Simulation summary

Li₂AgSn [F4̄3m], (110) slab, 7.0 Å thin film by r²SCAN+rVV10 → density of states within about 0.2 eV of the Fermi level 0.429 states/eV per atom
Ti₃Ta₂NbC₆ [C2/m], (100) slab, 9.3 Å thin film by GGA-PBEsol → density of states within about 0.2 eV of the Fermi level 0.433 states/eV per atom
TaC (tantalum carbide), slab model of the (001) surface, thickness ~9 Å, Nb replacing the outermost Ta atoms by GGA-PBE → density of states within about 0.2 eV of the Fermi level 0.412 states/eV per atom
TaNbN2 [P-6m2], (11-20) surface, 7.4 Å film by GGA-PBEsol → density of states within about 0.2 eV of the Fermi level 0.476 states/eV per atom
ordered Ga₀.₅Al₀.₅ [Cm], (010) slab, 8.9 Å thin film by GGA-PBEsol → density of states within about 0.2 eV of the Fermi level 0.463 states/eV per atom
Zr (zirconium), slab model of the (0001) surface, around 8 Å in thickness by GGA-PBE → density of states within about 0.2 eV of the Fermi level 1.380 states/eV per atom
CGeSi₆ [P3m1] by GGA-PBE → density of states within about 0.2 eV of the Fermi level 0.098 states/eV per atom
orthorhombic platinum silicide, (001) slab, 6.0 Å thin film by GGA-PBE → density of states within about 0.2 eV of the Fermi level 0.520 states/eV per atom
nickeline (NiAs) [P63/mmc], (10-10) surface, 15.6 Å film by GGA-PBEsol → density of states within about 0.2 eV of the Fermi level 0.584 states/eV per atom
Mo₂CSi [Pmn2₁], (100) slab, 8.9 Å thin film by r²SCAN → density of states within about 0.2 eV of the Fermi level 0.686 states/eV per atom
Nb₃CN₂ [P6̄m2] by r²SCAN+D3(BJ) → density of states within about 0.2 eV of the Fermi level 0.396 states/eV per atom
delta-hafnium nitride, (001) slab, 9.1 Å thin film by revPBE → density of states within about 0.2 eV of the Fermi level 0.455 states/eV per atom
Li3Al2 [R-3m], (0001) surface, 14.1 Å film by GGA-PBE → density of states within about 0.2 eV of the Fermi level 0.471 states/eV per atom
PdNiGe [P4/nmm], (001) slab, 6.3 Å thin film by GGA-PBEsol → density of states within about 0.2 eV of the Fermi level 0.133 states/eV per atom
Ni₃Sn₄ [C2/m], (001) slab, 10.2 Å thin film by GGA-PBE → density of states within about 0.2 eV of the Fermi level 0.630 states/eV per atom
CdNiSe2 [R3m], (11-20) surface, 4.1 Å film by GGA-PBE → density of states within about 0.2 eV of the Fermi level 0.727 states/eV per atom, spin polarisation near the Fermi level 21.59 %, largest spin moment on one atom 0.447 μB
Nb₂W₂Mo [C2/m], (100) slab, 6.5 Å thin film by DFT-LDA → density of states within about 0.2 eV of the Fermi level 1.038 states/eV per atom
CuAl2-type Zr₂Rh, (101) slab, 4.2 Å thin film by GGA-PBEsol → density of states within about 0.2 eV of the Fermi level 1.241 states/eV per atom
ordered Zr₀.₅Ti₀.₅Se₂ [P2/m], isolated sheet, N = 2 layers by PBE+D3(BJ) (remark: doubtful) → density of states within about 0.2 eV of the Fermi level 0.167 states/eV per atom
Pt2Ni [P-3m1], (0001) surface, 19.4 Å film by WC → density of states within about 0.2 eV of the Fermi level 1.497 states/eV per atom, spin polarisation near the Fermi level -53.91 %, largest spin moment on one atom 0.918 μB
α-titanium [P6₃/mmc], (0001) slab, 18.6 Å thin film by SCAN → density of states within about 0.2 eV of the Fermi level 1.264 states/eV per atom
TiPtSi₂ [Pmn2₁], (100) slab, 7.1 Å thin film by GGA-PBE → density of states within about 0.2 eV of the Fermi level 0.692 states/eV per atom
NbMo [Cmmm], (100) slab, 8.1 Å thin film by WC → density of states within about 0.2 eV of the Fermi level 1.137 states/eV per atom
Hf₂ZrSe₃Te₃ [Cm], isolated sheet, N = 2 layers by PBE+D3(BJ) → density of states within about 0.2 eV of the Fermi level 0.188 states/eV per atom